With hybrid DFT (HSE06), we obtain for CsLuTe$_{2}$ (space group P6$_{3}$/mmc, No. 194) a calculated minimum direct band gap of 2.68 eV, a calculated electronic band gap E$_{g}$ with SOC included of 1.64 eV and a calculated lowest direct bandgap including spin-orbit interaction of 2.34 eV.